| crystal | system | method | length of the new Si-O bond in the product [Å] |
|---|---|---|---|
| α-cristobalite SiO₂(101) with a single-silanol density of 4.9 nm⁻² | reaction B-O-H* + SiH3(NiPr2) → B-O-SiH3* + HNiPr2 (next cycle's ligand exchange; following O-H* + BCl3 → O-BCl2* + HCl and then O-BCl2* + H2O → O-BCl(OH)* + HCl and then O-BCl(OH)* + H2O → O-B(OH)2* + HCl; the grafted B is bonded to one O of the surface), simulation box cross-sectional area: 1.63 nm2 | r²SCAN+rVV10 | 1.67 |